We ran PBEsol on HSE06 geometries on a pair made of Ga-site Si and the Ga vacancy in zinc-blende GaP (charge 0, spin 1, about Cs symmetry, nucleus: Ga with 4 P at 2.35 to 2.38 Å, 2.35 Å from the atom with the most spin, mean of 2 alike) (remark: the isotropic part lacks core polarization) and found that its A<sub>iso</sub>(⁶⁹Ga) is -12.7 MHz and its Ga-69 dipolar hyperfine constant A<sub>dip</sub> (A∥ = A<sub>iso</sub> + 2A_dip) is 1.75 MHz.
When Ga-site Nb in hexagonal GaN (charge +1, spin 1/2, about C1 symmetry, nucleus: Ga with 4 N at 1.93 to 1.97 Å, 3.18 Å from the atom with the most spin) is calculated with r2SCAN on HSE06 geometries (remark: the isotropic part lacks core polarization; in a test radical the isotropic part was over 25% off the all-electron value), the A<sub>iso</sub>(⁶⁹Ga) is 129 MHz and the Ga-69 dipolar hyperfine constant A<sub>dip</sub> (A∥ = A<sub>iso</sub> + 2A_dip) is 3.63 MHz.
We ran DD-PBE0 on HSE06 geometries on a pair made of Ga-site Ti and a H interstitial in monoclinic Ga<sub>2</sub>O<sub>3</sub> (charge +1, spin 1/2, on the Ga site with 6 O at a mean 2.00 Å, about C1 symmetry, nucleus: Ga with 4 O at 1.83 to 1.87 Å, 3.42 Å from the atom with the most spin) (remark: the isotropic part lacks core polarization) and found that its A<sub>iso</sub>(⁶⁹Ga) is 20.5 MHz and its Ga-69 dipolar hyperfine constant A<sub>dip</sub> (A∥ = A<sub>iso</sub> + 2A_dip) is 0.94 MHz.
When a pair made of an As-on-Ga antisite defect and As-site O in zinc-blende GaAs (charge 0, spin 1/2, about C3v symmetry, nucleus: Ga with 4 As at 2.45 to 2.46 Å, 11.96 Å from the atom with the most spin, mean of 3 alike) is calculated with PBEsol on HSE06 geometries (remark: this charge is never the stable one; the cell is far too small for this state; rough, as it's sensitive to the k-mesh; the isotropic part lacks core polarization), the A<sub>iso</sub>(⁶⁹Ga) is 62.9 MHz and the Ga-69 dipolar hyperfine constant A<sub>dip</sub> (A∥ = A<sub>iso</sub> + 2A_dip) is 0.53 MHz.